hexagonal RbCdP (P-6m2) | r2SCAN+rVV10 shifted to the HSE06 gap | RI at 589 nm (polarization ⊥ c) 3.12 | RI at 589 nm (along c) 2.35
monoclinic KCoVSe3 (P21/m) | r2SCAN shifted to the HSE06 gap | refractive index at 589 nm for light polarized at 57° to a 2.95 | refractive index nb at 589 nm 2.74 | principal index of refraction at λ = 589 nm with vibration direction 33° from c 2.64
LaCrO4(OH) (P21/c) | r2SCAN shifted to the HSE06 gap | refractive index at 589 nm for light polarized at 22° to a 2.11 | refractive index nb at 589 nm 2.15 | principal index of refraction at λ = 589 nm with vibration direction 44° from c 2.15
borcarite (Ca4Mg[B4O6(OH)6](CO3)2) | r2SCAN+rVV10 shifted to the HSE06 gap | refractive index at 589 nm for light polarized at 46° to a 1.60 | principal index of refraction at λ = 589 nm with vibration direction 35° from c 1.67 | refractive index nb at 589 nm 1.68
monoclinic Ca3S2Cl2 (C2/m) | r2SCAN+rVV10 shifted to the HSE06 gap | principal index of refraction at λ = 589 nm with vibration direction 39° from c 1.88 | refractive index at 589 nm for light polarized at 26° to a 1.94 | refractive index nb at 589 nm 1.96
KGd(CO3)2 (C2/c) | r2SCAN shifted to the HSE06 gap | principal index of refraction at λ = 589 nm with vibration direction 25° from c 1.57 | refractive index at 589 nm for light polarized at 46° to a 1.69 | refractive index nb at 589 nm 1.69
monoclinic CuAl(SO4)2 (C2/m) | r2SCAN shifted to the HSE06 gap | refractive index nb at 589 nm 1.61 | refractive index at 589 nm for light polarized at 7° to a 1.61 | index of refraction at 589 nm almost perpendicular to the ab-plane 1.63
Ba3Ge2B6O16 (P-1) | r2SCAN shifted to the HSE06 gap | refractive index n at 18° from [010] (λ = 589 nm) 1.70 | refractive index at 589 nm for light polarized at 46° to a 1.72 | principal index of refraction at λ = 589 nm with vibration direction 44° from c 1.73
BiSCl (Pnma) | r2SCAN shifted to the HSE06 gap+SOC | refractive index along the a axis at 589 nm 3.28 | refractive index nb at 589 nm 3.21 | RI at 589 nm (along c) 3.06
BaFe2Nb2(PO4)6 (R3) | r2SCAN+U shifted to the HSE06 gap | RI at 589 nm (polarization ⊥ c) 1.83 | RI at 589 nm (along c) 1.86
triclinic SrAg2InF8 (P-1) | r2SCAN shifted to the HSE06 gap | principal index of refraction at λ = 589 nm with vibration direction 6° from c 1.14 | refractive index n at 589 nm for polarisation normal to (100) 1.60 | refractive index at 589 nm nearly normal to the ac plane 1.70
tetragonal Cu2HgCl4 (P-42m) | r2SCAN shifted to the HSE06 gap | RI at 589 nm (polarization ⊥ c) 2.25 | RI at 589 nm (along c) 2.73